[r²SCAN+rVV10] Al3YTe6 in #10, non-spin-polarized: crystal density = 4.69 g/cm³, cohesive energy of the solid = 3.79 eV per atom
[DFT-r2SCAN] PbGe2O6 in #60: mean atomic volume = 10.5 Å³/atom
[DFT-r2SCAN] CoMn3Ta2 in #194: crystal density = 11.81 g/cm³, decomposition energy ΔEd (compound minus competing phases) = 53 meV/atom, cohesive energy of the solid = 5.18 eV per atom, electronic DOS g(EF) = 0.73 per eV per atom
[DFT-r2SCAN] PtNiCo2 in #123: G-modulus = 95 GPa, Young's modulus of elasticity = 250 GPa
[DFT-r2SCAN] OsIr2O6 in #60: G-modulus = 98 GPa, Young's modulus of elasticity = 260 GPa
[DFT-r2SCAN] VPt2Al3 in P-3m1: crystal density = 9.41 g/cm³, decomposition energy ΔEd (compound minus competing phases) = 18 meV/atom, cohesive energy of the solid = 5.38 eV per atom, electronic DOS g(EF) = 0.32 per eV per atom
[DFT-r2SCAN] TmCrGe in I4/mmm: mean atomic volume = 19.4 Å³/atom
[DFT-r2SCAN] MoTl2O6 in #2: calculated minimum direct energy gap = 2.00 eV
[DFT-r2SCAN] NbTiBa2O6 in #141: mean atomic volume = 13.3 Å³/atom
[DFT-r2SCAN] VScN2 in #166: enthalpy of formation = -1.69 eV per atom
[DFT-HSE06] La2Tc3O9 in P-3c1: calculated minimum direct energy gap = 2.78 eV, crystal density = 6.64 g/cm³, decomposition energy ΔEd (compound minus competing phases) = 30 meV/atom
[DFT-r2SCAN] AlFeB in #141: enthalpy of formation = -0.18 eV per atom
[r²SCAN+U+rVV10] Ni2CuBiO6 in #65: highest magnetic moment on any atom = 1.64 Bohr magnetons, saturation magnetisation μ_0M_s = 0.00 T, ferromagnetic stabilization energy relative to the lowest competing magnetic order = -28 meV per magnetic atom
[DFT-r2SCAN] Ga3Ir4Mn in #166: enthalpy of formation = -0.50 eV per atom
[DFT-r2SCAN] VMgN2 in #166, non-spin-polarized: mean atomic volume = 9.2 Å³/atom
[r²SCAN+rVV10] W3S7 in #3: calculated minimum direct energy gap = 0.79 eV
[DFT-HSE06] silicon nitride (Si3N4) in #164: calculated minimum direct energy gap = 5.67 eV [observed: Si3N4 (γ, spinel, Fd-3m): band gap 5.05 eV (direct)]
[DFT-r2SCAN] SnCoMo2 in #47: enthalpy of formation = 0.23 eV per atom
[DFT-HSE06] Mn3BaS4 in #13: mean atomic volume = 26.1 Å³/atom
[r²SCAN+U+rVV10] copper(II) oxide (CuO) in #131: magnetization M = 0.00 μB per atom
[DFT-r2SCAN] Ir5Ta3Sc2 in #123: magnetization M = 0.00 μB per atom
[DFT-r2SCAN] CuGe3 in R-3m: enthalpy of formation = 0.04 eV per atom
[DFT-HSE06] MoCo3Zn2S8 in #215: calculated minimum direct energy gap = 1.45 eV, calculated SOC-corrected band gap = 1.25 eV
[DFT-r2SCAN] ZrCr2O4 in #88: energy of the lowest non-altermagnetic order relative to the lowest altermagnetic order = -2.0 meV per magnetic atom